Computed values

orthorhombic YNi$_{5}$Al$_{7}$ (space group Imm2, #44) was studied in r2SCAN, where its real part of the dielectric function at 633 nm equals -1.0 and its imaginary part of the dielectric function at 633 nm equals 16.
Within r2SCAN, Ta2Pd9Au (space group P4/mmm) (remark: metallic, and in good metals electrons carry most of the heat) is found to have a ratio of bulk to shear moduli (K/G) of 2.42, a P-wave velocity V$_{P}$ of 4.78 km s⁻¹, a S-wave velocity V$_{S}$ of 2.47 km s⁻¹, a Debye-averaged speed of sound of 2.76 km s⁻¹, a characteristic Debye temperature Θ of 331 K and a theoretical minimum κ$_{L}$ of 0.87 W/(m K).
monoclinic Ba$_{12}$Sb$_{5}$P$_{2}$ (space group C2/m, #12) was studied in r2SCAN+rVV10, where its net spin moment μ$_{S}$ from a spin-orbit calculation equals 2.77 μB per formula unit.
Within r2SCAN+rVV10, triclinic C$_{9}$H$_{10}$Cl$_{2}$N$_{2}$ (space group P$\bar{1}$, #2) is found to have a convex hull distance ΔE$_{hull}$ of 193 meV atom⁻¹, a cohesive energy (E$_{coh}$) of 4.77 eV atom⁻¹ and a ρ of 1.56 g/cm3.